## delafossite copper scandium oxide [#166], neutral hydrogen interstitial, 28-atom cell
DFT (PBE) results
net spin magnetic moment per cell: 1 μ_B
maximum atom-resolved spin moment: 0.186 μ_B

## hcp magnesium, neutral magnesium self-interstitial, 36-atom cell
DFT (PBEsol) results
maximum host-atom displacement: 0.999 Å

## Na-Sn compound Na₃Sn [#139], bismuth-for-tin substitution, 1 in 8
PET-OMat-S (machine-learned potential) results
substitution energy E_sub: -0.63 eV

## Cd₃Zn₃S₅Se [#156], neutral vacant zinc site (next to 3 S and 1 Se), 36-atom cell, from the pure elements
DFT (PBEsol) results
formation energy: 3.79 eV

## indium gallium oxide (InGaO₃) [#148]
DFT (PBEsol) results
mean high-frequency relative permittivity: 4.776
polarization-averaged long-wavelength refractive index: 2.185

## CoPd [P4/mmm]
MEAM (force field) results
atomic volume: 12.9 Å3/atom

## ordered Ba₀.₅Ca₀.₅Ga₄ [#65]
MACE-MPA-0 (machine-learned potential) results
B_0: 42 GPa

## Pd-Cd compound PdCd₃ [#221], platinum-for-palladium substitution, 1 in 8
DFT (PBEsol) results
unit-cell parameter a: 4.159 Å
average distance from the dopant site to its 12 nearest neighbors: 2.940 Å
relative change in volume per atom: -0.024 %

## GaAlNAs [#156], (112̄0) surface, 7.1 Å film
DFT (PBEsol) results
ionization energy: 5.00 eV

## wurtzite Si₀.₅Ge₀.₅ [#186], (112̄0) surface, 7.9 Å film, hydrogen-capped
DFT (r2SCAN) results
γ (relative to bulk and molecular H₂): 0.242 J m-2

## ordered WS₀.₅Se₁.₅ [#156], neutral selenium antisite on the tungsten site (next to 6 Se), 24-atom cell
hybrid DFT (HSE06) results
remark: doubtful
net spin magnetic moment per cell: 0.500 μ_B
maximum atom-resolved spin moment: 0.123 μ_B

## TaSi4C5 [R3m], neutral Si-on-C antisite (site 5 of 5), 40-atom cell
GFN1-xTB (tight binding) results
mean density of states in a window of roughly ±0.4 eV centred on E_F: 0.270 states/eV per atom

## tantalum tungsten silicide (TaW₃Si₈) [#69]
WC results
mean density of states in a window of roughly ±0.4 eV centred on E_F: 0.227 states/eV per atom

## Ba₂SrZr₂SnO₉ [#65], fluorine-for-oxygen substitution (site 2 of 4), 1 in 18
SevenNet-0 (machine-learned potential) results
substitution energy E_sub: -0.18 eV

## antimony trisulfide (Sb₂S₃) [#12], two-dimensional structure, 2 layers
PBEsol+D3(BJ) results
calculated smallest valence-to-conduction band gap at the same k-point: 0.919 eV
observed: bulk Sb2S3 (Pnma): smallest direct gap = 1.72 eV (single crystal, optical absorption)

## ordered Hf₀.₅Ti₀.₅N [#59]
DFT (r2SCAN) results
mean density of states in a window of roughly ±0.4 eV centred on E_F: 0.342 states/eV per atom

## TiNbGe2Si2 [C2]
DFT (PBEsol) results
remark: doubtful: it includes the strain energy of another functional's geometry
ΔE_f: -0.54 eV per atom

## Cu2Sb-type manganese aluminum germanide, (100) surface, 7.7 Å film
DFT (r2SCAN) results
remark: doubtful
electron work function: 4.67 eV

## Pd-Au compound Pd₂Au [#71]
DFT (PBEsol) results
unit-cell parameter a: 2.793 Å
cell length b: 3.928 Å
lattice constant c: 8.388 Å

## barium zirconium tantalum oxide (Ba₂ZrTaO₆) [#225]
DFT (LDA) results
isotropic aggregate V_P: 6.510 km s⁻¹
aggregate shear-wave velocity V_S: 3.643 km s⁻¹
elastic Debye temperature θ_D: 503.8 K

## TaWS4 [P-6m2], V substituting for Ta, 1 in 4
PET-OMat-S (machine-learned potential) results
remark: doubtful: it includes the strain energy of another functional's geometry
substitution energy E_sub: 0.52 eV

## indium (In), slab cut parallel to the (100) plane, about 8 Å thick, with Sn for the outermost In
DFT (PBE) results
electron work function: 3.96 eV

## B2 ruthenium aluminide [#221], arsenic-for-aluminum substitution, 1 in 16
DFT (r2SCAN) results
substitution energy E_sub: 0.57 eV

## ordered Mg₀.₅Zn₀.₅Br₂ [#10]
PBE+D3(BJ) results
ΔE_f: -1.38 eV per atom